{"formula": "low-density amorphous InGaZnO₄ (5.53 g/cm³)", "case": "Ga atom (with a share of the trapped electrons; neighbours O at 1.87, 1.91 and 1.96 Å; nearest metal Zn at 2.61 Å; 1.46 Å from the defect) at an O vacancy (charge 0; the missing O was bonded to 1 In, 1 Ga and 1 Zn; nearest metals Ga at 1.5 Å, Zn at 1.7 Å, In at 2.1 Å, Ga at 2.8 Å and Ga at 3.3 Å)", "xc": "r²SCAN", "remark": "not checked against measurements; a learned potential made the glass; with the core hole its sign may differ", "ΔEB(Ga 1s, initial state) with respect to the pristine-film Ga average [eV]": 0.48, "Ga 1s binding energy shift in the initial-state approximation, relative to the same atom without the defect [eV]": 0.15}